First-principles data

## HfO₂ (P4/nbm, No. 125)
TM results
calculated band gap: 4.13 eV
experiment: HfO2 (phase not stated): band gap 5.9 eV

## RuRhNiAl3 (P4mm), Pb substituting for Al (next to 6 Al, 4 Ni and 4 Ru), 8.33% Pb
r²SCAN results
lattice parameter a: 3.014 Å
lattice parameter c: 8.710 Å
⟨d⟩ from the doped site to its 14 NNs: 2.797 Å
lattice volume change on a per-atom basis: 3.201 %